Calculated properties

Formula	Space group	System	Functional	Remark	ΔEf [eV]
Ti10Ge3Si3	No. 38	neutral Ti vacancy defect (next to 2 Ge, 3 Si and 10 Ti), 32-atom cell, from the pure elements	AM05	doubtful: it includes the strain energy of another functional's geometry	3.66
Sn7Ge9	P3m1	neutral Sn vacancy (site 7 of 7), 48-atom cell, Ge-rich	LDA	doubtful: it includes the strain energy of another functional's geometry	2.47
C15 ZrCo2	-	neutral Co vacancy defect, 24-atom cell, Co-rich	PET-OMat-S (machine-learned potential)	-	1.96
MgSc2Sn	No. 123	neutral interstitial B atom, 32-atom cell, from the pure elements	r2SCAN	-	0.91